Calculated properties

optB88-vdW//rev-vdW-DF2 predicts that the elementary step CH2CCHC(CH2)O* + O* → CH2C(O)CHCCH* + OH* on Mo(110) (remark: not checked against measurements) has a reaction energy relative to isolated adsorbed species, without coadsorbate interactions of 0.36 eV.
harmonic transition-state theory on RPBE//rev-vdW-DF2 predicts that HCl* + O* → OH* + Cl* on the aluminum-terminated (110) surface of Al3Ta (remark: no saddle, as the path falls straight to the products) has a log10(k_f/s⁻¹) at 200 °C, per site at unit coverages of 12.2, a log10(k_f/s⁻¹) at 300 °C, per site at unit coverages of 12.0, a log10(k_f/s⁻¹) at 400 °C, per site at unit coverages of 11.9 and a 300 °C reverse rate constant per site at unit coverages, log10(k/s⁻¹) of 2.6.